DFT results

Q: What does DFT (PBEsol) give for the (210) surface of Zr4Pd2O [Fd-3m]?
A: The specific surface energy is 1.99 J m-2.